[BEEF-vdW] orthorhombic Mg5Sb (Cmmm, orthorhombic), (100)-oriented surface, film thickness 4.4 Å: D(E) averaged from about 0.2 eV below to about 0.2 eV above EF = 0.549 states/eV per atom